Calculated properties

- CaF2-type cobalt disilicide, point defect Zn<sub>Co</sub>, 1 in 8: LDA energy of substitution 2.51 eV
- Hf2CSn MAX phase (space group P63/mmc), B substituting for C, 1 in 8: AM05 (remark: doubtful: it includes the strain energy of another functional's geometry) energy of substitution 0.66 eV